Computed values

formula  symmetry  theory  remark  hole mass (harmonic mean over directions) [m_e]
cubic antiperovskite Rb₃OBr  -  r²SCAN  -  1.103
Lu4N2TeSSe  Cm  vdW-DF-C09  -  0.375
AuSnAs  R3m  r²SCAN  doubtful  0.244
CSi₉  I-4  GFN1-xTB (tight binding)  doubtful  0.544
LiCuGa₂Se₃S  P1  rMS-RPBEl  -  0.547
Ba₂ScAlO₅  Imma  PBEsol  doubtful  0.878
ordered CdS₀.₈Se₀.₂  I-4  HLE17  -  0.464
La3HF2Cl6  Cm  rVV10  doubtful  4.239